Computed values

Task: estimate the r2SCAN+rVV10 result for a-Ti₀.₃₈Ge₀.₃₃Ta₀.₂₉O₂.₁₅ (remark: a learned potential made the glass).
Answer: average Born effective charge of Ge 3.78 e, average Born effective charge of O -2.27 e, average Born effective charge of Ta 6.07 e and average Born effective charge of Ti 4.78 e

Q: What does r2SCAN+rVV10 give for a-Se₀.₅₆Ge₀.₂₂Sb₀.₂₂ (remark: a learned potential made the glass)?
A: The average Born effective charge of Ge is 2.27 e, the average Born effective charge of Sb is 2.50 e and the average Born effective charge of Se is -1.88 e.